DFT results

compound  case  theory  remark  result
gas-phase dissociation SiF3(OtBu)⁻ (in loosely held pieces) → SiF2(OtBu)⁻ + F  -  ωB97M-V//ωB97X-D3(BJ)  not checked against measurements  dissociation energy D_0 5.12 eV
bare monoclinic WO₃(001) substrate  ordered monolayer of the thiol C12H10S (R-SH → RS* + H*, R = biphenyl-4-yl, H* on a surface anion), 3.69 molecules per nm², 2 per cell  rev-vdW-DF2  this kind of calculation missed its lab check; protons moved, so the layer isn't quite the equation's product  SAM thickness (uncoated surface's top atom to molecules' top atom, H atoms excluded) 7.8 Å